| crystal | space group | case | method | remark | result |
|---|---|---|---|---|---|
| FeGaSi | Pmmm | - | r2SCAN+rVV10 | - | net magnetic moment 0.00 μB/atom |
| Ba3Ti3O6(BO3)2 | P-62m | - | DFT (r2SCAN) | - | net magnetic moment 0.00 μB/atom |
| Hf2O3S | P4/nmm | - | hybrid DFT (HSE06) | - | computed band gap 3.08 eV |
| Mn6Ti2N7 | P4/mmm | neutral vacancy on the N sublattice, N-rich conditions | DFT (r2SCAN) | - | formation energy 1.02 eV |
| Li2Ni2Ga3 | R-3m | - | DFT (r2SCAN) | - | formation energy -0.38 eV/atom |
| Cs4Na2Li2Cu2Ga2Se5S3 | C2 | (241) surface | DFT (r2SCAN) | may be polar | surface energy 0.31 J/m2 |
| Zn2Mo3O8 | P6_3mc | (11-20) face, slab: large | the study of adsorption in HSE06 (starting from r2SCAN+rVV10's structures) | - | adsorption energy of CO by HSE06 -0.56 eV |
| GeNb2S4 | Pmma | - | r2SCAN+rVV10 | - | computed band gap 0.00 eV |